With DFT-LDA, we obtain for Zr2TiMnS6 in R3 a density of electronic states g(E) within roughly 0.4 eV on either side of the Fermi level of 0.491 states/eV per atom, a spin polarisation near the Fermi level of -19.09 % and a max. atomic spin moment m<sub>s</sub> of 3.999 μ_B.